DFT results

Co4Ni2Al9 [R3, rhombohedral] by DFT (r2SCAN) => density of states N(E) averaged over approximately EF ± 0.4 eV 0.607 states/eV per atom, mixing enthalpy with respect to P-3m1 Co2Al3 and P-3m1 Ni2Al3 -2.634 meV/atom
Ca2YAu3(010) surface [Cmmm, orthorhombic], 22.8 Å film by DFT (LDA) (remark: doubtful: it includes the strain energy of another functional's geometry) => E_surf 0.77 J/m^2
RbKAuAs [Ama2, orthorhombic] by PET-OMat-S+D3(BJ) (machine-learned potential) => formation energy -0.48 eV atom⁻¹
Ta2Mo2S3Se5 [P3m1], neutral Ta-on-Mo antisite (site 2 of 2), 36-atom cell, from the pure elements by rVV10 => defect formation energy -0.32 eV
Pt4GaSn [P4/mmm, tetragonal], neutral point defect Pt(Ga), 24-atom cell by hybrid DFT (HSE06) => density of states N(E) averaged over approximately EF ± 0.4 eV 0.382 states/eV per atom
NiZnGa [P4_2/mmc, tetragonal], point defect Fe(Ni), 12.5% Fe by DFT (r2SCAN) => density of states N(E) averaged over approximately EF ± 0.4 eV 0.372 states/eV per atom
Sn2Se3 (tin sesquiselenide) [R-3c, rhombohedral], (0001)-oriented surface, 6.5 Å film by TM => valence band maximum below the vacuum level 5.01 eV
Ag2CdSnSSe3 [Cm, monoclinic], point defect Te(Se) (site 2 of 2), 1 in 12 by hybrid DFT (HSE06) => energy of substitution 0.36 eV